{"compound": "c-BN(001)/NiB interface", "method": "r²SCAN with HSE06 band edges", "remark": "this method failed its lab check", "electron barrier [eV]": 3.33, "hole barrier [eV]": 2.45}
{"compound": "Ni(111)/wolframite-structured InTaO4(−111)", "method": "r²SCAN+rVV10 with HSE06 band edges", "electron barrier [eV]": 2.06}
{"compound": "3C-SiC(110)/YAu interface", "method": "r²SCAN with HSE06 band edges", "remark": "this method failed its lab check", "electron barrier [eV]": 0.75, "hole barrier [eV]": 1.48}
{"compound": "monolayer HfSe2 in contact with V(110)", "method": "r²SCAN+rVV10 with HSE06 band edges", "remark": "this method failed a lab check: a barrier's change between two contacts, against spectra", "electron barrier [eV]": 0.211, "hole barrier [eV]": 0.925}
{"compound": "Re(0001)/zircon-structured HfSiO4(100)", "method": "r²SCAN+rVV10 with HSE06 band edges", "electron barrier [eV]": 2.81}
{"compound": "monolayer WSSe (Se side down) in contact with Ni(100)", "method": "r²SCAN+rVV10 with HSE06 band edges", "remark": "this method failed a lab check: a barrier's change between two contacts, against spectra", "electron barrier [eV]": 0.992, "hole barrier [eV]": 0.938}
{"compound": "CdSe(0001)/TiB2 interface", "method": "r²SCAN with HSE06 band edges", "remark": "this method failed a lab check: a barrier's change between two contacts on one III–V crystal; this method failed a lab check: a barrier's change between two nitrides or other such compounds on Si or Ge", "electron barrier [eV]": -0.40, "hole barrier [eV]": 1.82}
{"compound": "a-Hf0.7Si0.3O2/InGaSb2 heterojunction", "method": "r²SCAN with hybrid band edges", "remark": "a learned potential made the glass; this method failed its lab check", "electron barrier [eV]": 3.314, "hole barrier [eV]": 3.467}
{"compound": "R-3m PdCoO2(0001) on Fm-3m CaO(100)", "method": "r²SCAN+rVV10 with HSE06 band edges", "remark": "this method failed a lab check: a barrier's change between two metals on one substrate", "electron barrier [eV]": 2.00, "hole barrier [eV]": 3.31}
{"compound": "ReSi on 3C-SiC(001)", "method": "r²SCAN with HSE06 band edges", "remark": "this method failed its lab check", "electron barrier [eV]": 0.53, "hole barrier [eV]": 1.69}
{"compound": "4H-SiC(0001)/HfRu interface", "method": "r²SCAN with HSE06 band edges", "remark": "this method failed its lab check", "electron barrier [eV]": 1.75, "hole barrier [eV]": 1.39}
{"compound": "Au(111) on Sn-ended SrSnO3(010) (orthorhombic perovskite structure)", "method": "r²SCAN+rVV10 with HSE06 band edges", "electron barrier [eV]": 1.64}
{"compound": "Pnma SrRuO3(010) on I-42m Cu2WS4(001)", "method": "r²SCAN+rVV10 with HSE06 band edges", "remark": "this method failed a lab check: a barrier's change between two metals on one substrate", "electron barrier [eV]": 1.11, "hole barrier [eV]": 1.19}
{"compound": "VNi3 on H-terminated diamond(110)", "method": "r²SCAN with HSE06 band edges", "remark": "this method failed its lab check", "electron barrier [eV]": 4.80, "hole barrier [eV]": 0.49}
{"compound": "PdGe on 4H-SiC(000-1)", "method": "r²SCAN with HSE06 band edges", "remark": "this method failed its lab check", "electron barrier [eV]": 1.03, "hole barrier [eV]": 2.11}
{"compound": "a-Si0.6Hf0.4O2/3C-SiC heterojunction", "method": "r²SCAN with hybrid band edges", "remark": "a learned potential made the glass; this method failed its lab check", "electron barrier [eV]": 2.93, "hole barrier [eV]": 2.829}